With r2SCAN meta-GGA, we obtain for GaIn3As2PSb (Pm) a density of 5.319 g cm⁻³, a ⟨d_NN⟩ of 2.574 Å, a unit cell dimension a of 7.431 Å, a lattice parameter b of 4.287 Å, a cell parameter along the c axis of 7.456 Å and a conventional unit-cell parameter β of 109.6 °.
With HSE06 hybrid DFT, we obtain for hexagonal CaCuNiSi (P6_3mc, #186) a N(E) within ~0.2 eV of E_F of 0.304 states/eV per atom.
Calculations on orthorhombic AuCuRhY (Pmmm, #47) with HSE06 hybrid DFT yield a lowest ω_opt(Γ) (< 0 if imaginary) of 98.47 1/cm.
With HSE06 hybrid DFT, we obtain for orthorhombic Ga2La2O2SSe3 (Pmc2_1, #26) (remark: doubtful) a harmonic average of the effective mass of holes over crystal directions of 0.500 m₀.